We ran GW (G₀W₀@r2SCAN) on GeTa2O6 [Cc] and found that its calculated band-gap energy is 4.0 eV. When Hf2Ba3O7 [I4/mmm, No. 139] is calculated with r2SCAN, the calculated band-gap energy is 4.2 eV. When Al5Fe6Ta [P2/m, No. 10] is calculated with r2SCAN, the calculated band-gap energy is 0.0 eV. When HoTlRb2F6 [I4/m, No. 87] is calculated with HSE06 (remark: 4f levels left out), the calculated band-gap energy is 6.1 eV. When BaAu2SnSe3S [P1] is calculated with HSE06, the calculated band-gap energy is 1.3 eV. When LiTlSrBr4 [P21/m] is calculated with HSE06, the calculated band-gap energy is 4.9 eV. When K3SnCO7P [P21/m, No. 11] is calculated with r2SCAN, the calculated band-gap energy is 3.8 eV. When CdAgCsBr4 [P21/m, No. 11] is calculated with r2SCAN+rVV10, the calculated band-gap energy is 2.5 eV. When Ga9As8N [P31m] is calculated with HSE06, the calculated band-gap energy is 0.3 eV. We ran HSE06 on VAs3O9 [Cc, No. 9] and found that its calculated band-gap energy is 3.4 eV. We ran r2SCAN on Rh2La3Ge7 [Cmmm, No. 65] and found that its calculated band-gap energy is 0.0 eV. We ran HSE06 on AuCuLi4Sb2 [P-4m2, No. 115] and found that its calculated band-gap energy is 0.3 eV. We ran HSE06 on Ag2SiSe3 [P21/c, No. 14] and found that its calculated band-gap energy is 1.7 eV. When CsZnPuCl6 [P312] is calculated with HSE06, the calculated band-gap energy is 3.6 eV. We ran r2SCAN on ordered BaAu3In0.5Al0.5 [C2/m, No. 12] and found that its calculated band-gap energy is 0.0 eV. We ran HSE06 on Cs2AmCl6 [I4/mmm] and found that its calculated band-gap energy is 1.6 eV.